Computed values

We ran DFT-LDA on a two-dimensional (2D) nanosheet of Sn$_2$VS$_4$Se$_2$ and found that its magnetization M is 0.08 μB/atom. When MgCoGeO4 in Imma (+0.5% biaxial strain in the (010) plane) is calculated with DFT (PBEsol), the magnetization M is 0.00 μB/atom. When CoNiAl$_2$ in Imm2 is calculated with MS2, the magnetization M is 0.27 μB/atom. When LiFeNbO$_4$ in Imma (ferromagnetic order) is calculated with DFT-LDA, the magnetization M is 0.57 μB/atom. When EuIn2Al2 in Imm2 is calculated with DFT (PBEsol), the magnetization M is 1.39 μB/atom. We ran DFT (PBE) on Ba$_4$AlFeNb$_2$O$_{12}$ in Amm2 and found that its magnetization M is 0.25 μB/atom. When Sr2CoAl3O8 in P21 is calculated with PBE+U, the magnetization M is 0.29 μB/atom. We ran r2SCAN+D3(BJ) on TiV$_2$NbO$_8$ in Cmmm ((100) plane strained biaxially by +2.4%) and found that its magnetization M is 0.25 μB/atom.